First-principles data

We ran r2SCAN meta-GGA on niobium at the Σ5 (310)[001] symmetric tilt grain boundary in fcc rhodium (areal solute density 1/0.91 nm⁻²) (remark: not checked against measurements) and found that its ΔE_seg,FS from substitutional bulk Rh, minimum-energy site on either fracture surface, negative if bound is -0.37 eV.
We ran r²SCAN+rVV10 on BCl3 adsorbed on bare TiC(100) (coverage 0.82 per nm², intact) (remark: this method missed its lab check) and found that its adsorption energy, defined as E(adsorbate/surface) − E(surface) − E(free adsorbate) is -1.95 eV.
When layered hexagonal GaN co-doped with 16.7 cat% Ca and 16.7 cat% Ti, held flat (pinned to the wurtzite polymorph's (0001) surface mesh, biaxial in-plane strain of +2%, cation disorder from a single Ga₃₂Ca₈Ti₈N₄₈ SQS) is calculated with r²SCAN+rVV10, the cell volume normalised by the number of cation sites is 23.31 Å^3, the unit-cell c/a ratio is 1.412 and the mean of the two in-plane normal stresses (positive in tension) is -9.2 GPa.
We ran DFT (PBEsol) on Ti at the coherent interface of Ir(111) with Ru(0001) (one solute atom per 0.77 nm², matched at 1:1 surface cells, rotated by 0°, Ru strained by 0.5% and 0.5%) (remark: the same calculation in r2SCAN missed its lab check; an idealized interface, with no sites tried inside the Ru; the conductor would break within itself first) and found that its change in ideal work of separation per segregant atom, Rice-Wang thermodynamic model, segregant on the Ru fracture surface (negative if embrittling) is 1.83 eV.
When a P vacancy near the interface of Al2O3 on In-terminated InP(001) (2.0 Å into the InP from interface 1, the upper cation-terminated (001) face of InP against Al2O3) is calculated with HSE06 hybrid DFT (remark: one site in one model; a metastable level; this method missed its lab check), the Fermi level position above the InP VBM where the stable charge state changes between +3 and +2 is 0.58 eV.
We ran PBEsol on r²SCAN geometries on La on Ru's site in amorphous Ru37Ta37N26 (mean over sites) (remark: not checked against measurements; a learned potential made the glass; some hops differ from the host atom's; only 1 site gave a value; sites were chosen for an easy hop of the host's atom) and found that its energy gained on bringing a Ru vacancy from far away to a neighbouring site is 0.68 eV.
We ran ωB97M-V//r²SCAN+rVV10 on the reaction O-H* + Ga(NMe2)3 → O-Ga(NMe2)2* + HNMe2 (first ligand exchange) on hydroxylated β-Ga2O3(010), with 5.8 terminal OH and 5.8 bridging OH per nm² (1.37 nm² cell) (remark: not checked against measurements; other bonds change too) and found that its energy of the adsorbed products relative to the separated reactants, before desorption is -1.91 eV.
We ran ωB97M-V//r²SCAN+rVV10 on phenol adsorbed on Si(111), with one H on each top Si atom (molecularly adsorbed at 0.87 per nm²) (remark: not checked against measurements) and found that its adsorption energy, defined as E(adsorbate/surface) − E(surface) − E(free adsorbate) is -0.46 eV.